Simulation summary

compound; space group; case; method; result
BaPtSi₃ (001); No. 107; Ba-terminated, with Si beneath; DFT-r2SCAN; WF 2.0 eV
molysite (Cl₃Fe); -; (101̄7) face, Cl-terminated, with Cl and Fe beneath, from the bulk band edges; DFT-HSE06; E_vac − E_VBM 8.6 eV
CaClHO (112̄0); No. 186; CaClHO-terminated, with CaClHO beneath; DFT-r2SCAN; "position of filled surface states above the valence band edge 0.35 eV; lowest empty surface level below the bottom of the conduction band 0.35 eV; direction-averaged surface stress (tensile positive) 0.2 N/m"
Cl₃KNi (112̄0); No. 185; KCl-terminated, with 2 Cl beneath; r2SCAN+U; surface energy γ 0.1 J m-2